formula & space group & case & method & result & measured \\
\hline
AgSeS2 & P2/c & - & GGA-PBE & ΔEf 0.09 eV/atom & - \\
Ca2Hf5O12 & P1 & no spin & GGA-PBE & atomic volume 12.8 A^3/atom & - \\
Ge₂LaPt₂ & P4/nmm, No. 129 & - & r²SCAN & D_calc 11.50 g/cm3; E_hull (compound itself excluded from the hull) 12 meV per atom; crystal binding energy relative to isolated atoms 5.64 eV/atom; electronic DOS g(EF) 0.53 per eV per atom & - \\
AgAs₂NaS₄ & P1, No. 1 & - & r²SCAN & ΔEf -0.42 eV/atom & - \\
Be₂CaN₂ & I4/mcm, No. 140 & - & the RPA on the volume (on PBEsol's orbitals) & RPA equilibrium volume 10.70 A^3/atom & - \\
Cl₆La₃Sr₄Te₄ & R-3m, No. 166 & - & r²SCAN & D_calc 4.61 g/cm3; E_hull (compound itself excluded from the hull) 25 meV per atom; crystal binding energy relative to isolated atoms 4.48 eV/atom; electronic DOS g(EF) 0.35 per eV per atom & - \\
BeBr₆Nb & P1, No. 1 & - & r2SCAN+rVV10 & magnetization M 0.00 Bohr magnetons per atom & - \\
Co₂NaO₄ & Pmma, No. 51 & - & r2SCAN+U & maximum local moment m_max 1.05 μ_B; magnetic polarization J 0.00 T; magnetic energy difference ΔE = E_other − EFM (lowest-energy other order) -9 meV per magnetic atom & Na0.5CoO2 (alloy, Pmmn): ordered moment 0.34 μB (for Co, Co1 site (larger moment), low temperature, neutron diffraction) \\